MnIrBr₆ (manganese iridium bromide) (#162) by r²SCAN+U+rVV10 => mean Bader basin volume (Mn) 11.3 Å³, mean Bader basin volume (Ir) 15.8 Å³, mean Bader basin volume (Br) 32.6 Å³
Rh5In6 (Immm) by DFT (r2SCAN) => mean Bader basin volume (Rh) 18.7 Å³, mean Bader basin volume (In) 16.7 Å³